{"formula": "ThSnSe3", "sg": "Cmcm", "xc": "HSE", "computed smallest valence-to-conduction band separation at the same k-point [eV]": 0.90, "computed energy gap including spin-orbit interaction [eV]": 0.82}
{"formula": "B2Cd2GeNi5 (110) surface", "sg": "P4/mbm", "case": "slab: large", "xc": "learned potential, on a structure that it relaxed and DFT didn't", "H adsorption energy from a machine-learned potential (geometry optimized with that potential, not DFT) [eV]": -0.16, "E_ads of CO (MLIP energy and geometry, no DFT relaxation) [eV]": -0.94, "adsorption energy difference (H minus CO) from a machine-learning interatomic potential at its own optimized geometry without DFT reoptimization [eV]": 0.78}
{"formula": "AuCa5Cu4N5", "sg": "P4_2/m", "xc": "r²SCAN", "B0 [GPa]": 102}
{"formula": "2H-S2W", "xc": "r2SCAN+rVV10", "B0 [GPa]": 60, "measured": "bulk modulus = 61 GPa"}
{"formula": "B5CK", "sg": "P4mm", "xc": "r2SCAN+rVV10", "theoretical density [g/cm^3]": 2.51, "energy relative to the most stable decomposition products [meV/atom]": -61, "cohesion energy [eV atom⁻¹]": 5.94}
{"formula": "HfCo5", "sg": "F-43m", "case": "(110) surface", "xc": "r²SCAN", "surface formation energy [J m⁻²]": 2.44}
{"formula": "K2TaNbO6", "sg": "P4mm", "case": "(101) surface", "xc": "r²SCAN", "surface formation energy [J m⁻²]": 1.21}
{"formula": "Li3MgNbO5", "sg": "P-1", "xc": "HSE", "computed energy band gap [eV]": 5.45}
{"formula": "Hf3S8Sn2", "sg": "Pbam", "xc": "r2SCAN+rVV10", "computed energy band gap [eV]": 1.02}
{"formula": "Ni2Si3Zn (11-20) surface", "sg": "R3m", "case": "spin-unpolarized", "xc": "r²SCAN", "vacuum work function [eV]": 4.76}
{"formula": "BiNa2NbO6", "sg": "P2_1/c", "xc": "r²SCAN", "computed smallest valence-to-conduction band separation at the same k-point [eV]": 1.64}
{"formula": "CaO6Si2V", "sg": "C2/c", "xc": "r2SCAN+U", "B0 [GPa]": 117}
{"formula": "GdO16PaZr6", "sg": "I-4m2", "xc": "HSE", "remark": "with a line 75% as strong at 226 cm⁻¹", "position of the strongest Raman peak above 50 cm⁻¹ (HSE06) [cm^-1]": 100}
{"formula": "Cs2Sb6Th5", "sg": "R-3m", "xc": "r2SCAN+rVV10", "E_f [eV atom⁻¹]": -0.95}
{"formula": "CuGa5Se4", "sg": "I-4", "xc": "HSE", "computed energy band gap [eV]": 1.17}
{"formula": "LiCu6O8", "sg": "Fm-3m", "xc": "r²SCAN", "remark": "the magnetic order is undecided", "net magnetization [μ_B/atom]": 0.20}
{"formula": "In3AlO6", "sg": "Ia-3", "xc": "r²SCAN", "net magnetization [μ_B/atom]": 0.00}
{"formula": "Co24OsPt23", "sg": "Cm", "xc": "r²SCAN", "net magnetization [μ_B/atom]": 1.20}
{"formula": "LiFe2Pd2", "sg": "I4/mmm", "xc": "r²SCAN", "theoretical density [g/cm^3]": 8.40, "energy relative to the most stable decomposition products [meV/atom]": 23, "cohesion energy [eV atom⁻¹]": 4.03, "total density of states (TDOS) at EF [per eV per atom]": 0.81}
{"formula": "BiLi3O6Zn2 (103) surface", "sg": "Fddd", "xc": "r2SCAN+rVV10", "surface formation energy [J m⁻²]": 0.97}
{"formula": "AsHf2O24Ti9", "sg": "P2", "xc": "r²SCAN", "theoretical density [g/cm^3]": 5.44, "energy relative to the most stable decomposition products [meV/atom]": 46, "cohesion energy [eV atom⁻¹]": 6.69}
{"formula": "NaOH·H2O", "sg": "Pbca", "xc": "r2SCAN+rVV10", "theoretical density [g/cm^3]": 1.86, "energy relative to the most stable decomposition products [meV/atom]": 13, "cohesion energy [eV atom⁻¹]": 3.59, "measured": "density = 1.72 g/cm³ (orthorhombic)"}
{"formula": "FrRbS", "sg": "P-62m", "xc": "G₀W₀@r2SCAN", "offset of the lowest direct bandgap above the fundamental bandgap in one-shot GW before excitonic corrections [eV]": 0.00}
{"formula": "Sr11EuBi12Cu12S36", "sg": "Pm", "case": "(110) surface", "xc": "r²SCAN", "remark": "perhaps lowered by a distortion", "surface formation energy [J m⁻²]": 0.53}